Calculations on an ordered monolayer of the phosphonic acid C8H19O3P (R-PO(OH)2 → RPO3H* + ½ H2, R = octyl) on bare Al(111) (3.63 molecules per nm², 1 per cell) with rev-vdW-DF2 yield a n(gauche) for the tail bonds of 0 per cell, a mean molecule–substrate bond count of 2 per molecule and a mean molecule–substrate oxygen–aluminum bond distance of 1.95 angstrom. Calculations on an ordered monolayer of the carboxylic acid C13H23F3O2 (R-COOH → RCOO* + ½ H2, R = 12,12,12-trifluorododecyl) on bare TiN(100) (4.48 molecules per nm², 2 per cell) with rev-vdW-DF2 yield a n(gauche) for the tail bonds of 0 per cell, a mean molecule–substrate bond count of 2 per molecule and a mean molecule–substrate oxygen–titanium bond distance of 2.08 angstrom. With rev-vdW-DF2, we obtain for an ordered monolayer of the carboxylic acid C12H24O2 (R-COOH → RCOO* + H*, R = undecyl, H* on a surface anion) on clean monoclinic ZrO$_{2}$($\bar{1}$11) (4.51 molecules per nm², 2 per cell) a n(gauche) for the tail bonds of 0 per cell, a mean molecule–substrate bond count of 1.5 per molecule and a mean molecule–substrate oxygen–zirconium bond distance of 2.22 angstrom.